Computed values

## AgInSe2 [#84], +1% uniaxial strain along [100]
HSE06 hybrid DFT results
calculated direct band gap: 3.556 eV
hole effective mass mh* harmonically averaged over directions: 1.049 mₑ
strain energy Es: 0.052 meV per atom
uniaxial stress (+ tensile, − compressive): 0.062 GPa
measured: unstrained AgInSe2 (chalcopyrite, I-42d): band gap 1.24 eV (direct)

## C12H8O4S4 [#20], -1.2% biaxial strain in the (001) plane
TASK results
calculated direct band gap: 2.088 eV

## TiPt2Se5Te [Cm]
r²SCANh results
calculated direct band gap: 0.774 eV

## 2H-S2W [#194], +1.2% shear strain between [11-20] and [1-100]
MVS results
calculated direct band gap: 2.031 eV
measured: unstrained S2W (P63/mmc): smallest direct gap 2.0 eV (300 K, A exciton transition energy, exciton binding not added)

## O9Pb3Ti2Zr [#6], +1.6% uniaxial strain along [001]
B3LYP results
calculated direct band gap: 3.867 eV

## Mg2SSe4Zn3 [#160]
evGW@r²SCAN results
calculated direct band gap: 3.304 eV

## HfPtSe8Sn2 [#10]
PBE0 results
calculated direct band gap: 1.706 eV

## paraelectric thiourea (CH4N2S), at 4.5 GPa
r²SCAN+D4 results
calculated direct band gap: 3.451 eV

## BeHg3Te4 [I-42m]
SCAN+rVV10 results
remark: doubtful: the gap is so narrow that the bands may be crossed or inverted
calculated direct band gap: 0.129 eV

## Li10P2Se12Si [#105], +0.5% uniaxial strain along [100]
r2SCAN meta-GGA results
calculated direct band gap: 1.950 eV

## SeBr3 [Cm], on the lattice of TeBr3
TASK results
calculated direct band gap: 1.903 eV

## double perovskite Ca3O6W
HSE06 hybrid DFT results
calculated direct band gap: 4.947 eV